With PBEsol on r2SCAN geometries, we obtain for iridium interstitial in amorphous GeS2 (charge state +3, EF at midgap, averaged over the lowest-energy site of each cell) (remark: not checked against measurements; a learned potential made the glass; charge or spin leaves the guest in some cells; the guest binds to a flaw of the glass in some cells) a formation energy in the Ir-rich limit (bulk Ir reference) of 2.54 eV and a solution energy relative to an isolated Ir atom of -5.83 eV.
With RPBE on r2SCAN geometries, we obtain for Os(Au) in cubic Au [Fm-3m, cubic] (remark: not checked against measurements; a moment differs between the k-meshes) an Os defect formation energy (reference: elemental bulk Os) of 2.48 eV.